Within r2SCAN+D3(BJ), monoclinic Nb4SSe6Te in Cm is found to have a mean distance between the niobium site and the 6 closest atoms of 2.608 angstrom.
Within DFT-PBEsol, monoclinic Ag7Co3 in C2/m is found to have a volume per atom of 15.0 Å3/atom.
Within DFT-PBEsol, orthorhombic AgAl8Ni6Pt in Cmmm is found to have a formation energy per atom of -0.64 eV atom⁻¹.
tetragonal Ag2VZn5 in I4/mmm (fixed VAu5Ag2 cell) was studied in DFT-HSE06, where its net magnetic moment μ equals 0.23 μB per atom.
Within DFT-PBEsol, rhombohedral CoIr2Ru2 in R3m is found to have a density of states within about 0.2 eV of the Fermi energy of 1.129 states/eV per atom, a spin polarisation in the vicinity of the Fermi level of -6.46 % and a maximum spin magnetic moment on a single atom of 1.383 μB.
rhombohedral GaIn2N5Sc2 in R3m (5 GPa) was studied in DFT-PBEsol, where its calculated E_g (direct) equals 1.966 eV.
Within PBEsol+DMFT, CrB-type BNb (under uniaxial strain of -1% in the [100] direction) is found to have a maximum dynamically screened moment of a d shell in the paramagnetic state of 0.021 μB, a largest instantaneous d-electron local moment of 1.682 μB and a m*/m_band of 1.068.
CSi5 in R32 (+1% biaxial strain in the (0001) plane) was studied in DFT-PBEsol, where its volume per atom equals 16.3 Å3/atom.
orthorhombic Co4Cu3Ni5 in Pmm2 was studied in DFT-PBEsol, where its formation energy per atom equals 0.09 eV atom⁻¹.
Within DFT-PBEsol, rhombohedral Cu6Ga in R-3m is found to have a density of states within about 0.2 eV of the Fermi energy of 0.307 states/eV per atom.
Within PBE0, tetradymite-type Bi2SeTe2 in R-3m (under uniaxial strain of +1.5% in the [11-20] direction) is found to have a calculated E_g (direct) of 1.081 eV. Experiment gives unstrained Bi2SeTe2 (R-3m) a band gap of 0.3 eV.
orthorhombic C14H8N2Se3 in Pca2_1 (2 GPa) was studied in MS0, where its electron band mass equals 2.61 m0.